Simulation summary

beta-gallium oxide (C2/m, #12), interstitial Ga, charge +1, atom: Ga with 4 O at 1.95 to 2.04 Å and 1 Ga at 2.26 Å, part of the defect by PBEsol ΔSCF on r2SCAN geometries (remark: such values missed their lab check, which had only other elements) -> Ga 2p core-level shift with respect to the site-averaged pristine bulk value -0.19 eV
amorphous phase of In-Ga-Zn-O with 1:3:2 cation stoichiometry, Ga atom (neighbours O at 1.83, 1.85 and 1.92 Å; H at 1.57 Å; nearest metal Ga at 2.88 Å; 1.57 Å from the defect) at an O vacancy holding one H (charge -1; as H on metal; the missing O was bonded to 1 In and 3 Ga; nearest metals Ga at 1.8 Å, Ga at 2.2 Å, In at 2.2 Å, Ga at 2.4 Å and Ga at 3.0 Å) by r2SCAN ΔSCF (remark: not checked against measurements; a learned potential made the glass; metals trap two of the electrons, and in HSE06 such forms are almost never as stable as charge +1; includes a lasting rearrangement of the glass; without the cell's charged background, about 0.2 eV higher per unit of positive charge) -> Ga 2p XPS binding energy shift vs. the mean over Ga atoms in the defect-free film -0.19 eV